Q: What does GAM give for Fe5 Mn1 Pd1 Pt1 (Amm2) (remark: doubtful: it relaxed to a cell whose proportions differ from the given one's by over 8%)?
A: The formation energy is -0.08 eV per atom.

Q: What does GGA-PBEsol give for ordered Mg0.25Cd0.75S0.25Te0.75 (P3m1)?
A: The formation energy is -0.57 eV per atom.

Q: What does PET-OMat-S (machine-learned potential) give for Mn1 Te4 V2 (Cm) (remark: doubtful: it relaxed to a cell whose proportions differ from the given one's by over 8%)?
A: The formation energy is -0.30 eV per atom.

Task: estimate the GGA-PBEsol result for Ir2 Mn1 V1 (P4/mmm) (remark: doubtful).
Answer: formation energy -0.43 eV per atom

Q: What does MACE-MPA-0 (machine-learned potential) give for Pd5 Si2 (C2/c)?
A: The formation energy is -0.61 eV per atom.

Q: What does r²SCAN give for Fe1 Mg1 O2 (P4/mmm)?
A: The formation energy is -2.10 eV per atom.

Q: What does GGA-PBEsol give for ordered Si0.5Ge0.5O2 (P21/c)?
A: The formation energy is -2.29 eV per atom.

Task: estimate the GGA-PBEsol result for ordered Cs0.75Rb0.25Cl (Im-3m).
Answer: formation energy -1.98 eV per atom

Q: What does GGA-PBEsol give for Ge1 Ir1 Ta1 (P-43m)?
A: The formation energy is -0.30 eV per atom.

Q: What does HSE give for Al1 Co2 Si1 (Fm-3m) (FM state)?
A: The formation energy is -0.52 eV per atom.

Q: What does vdW-DF-C09 give for Ir1 V9 (C2/m) (remark: doubtful: it includes the strain energy of another functional's geometry)?
A: The formation energy is -0.23 eV per atom.

Q: What does r²SCAN give for Cr1 Mo1 P2 (P-6m2) (P-6m2 ordered phase, 19% dissimilar pairs)?
A: The formation energy is -0.52 eV per atom.

Q: What does SevenNet-0 (machine-learned potential) give for As3 Ga2 N1 Sb2 (P3m1)?
A: The formation energy is 0.12 eV per atom.

Q: What does HSE give for NbMo (Cmmm) (remark: doubtful: it includes the strain energy of another functional's geometry)?
A: The formation energy is -0.09 eV per atom.

Q: What does GGA-PBEsol give for ordered Cd0.25Hg0.75S0.75Te0.25 (R3m)?
A: The formation energy is -0.24 eV per atom.

Task: estimate the rVV10 result for 1T-TaTe2 (P-3m1).
Answer: formation energy -0.23 eV per atom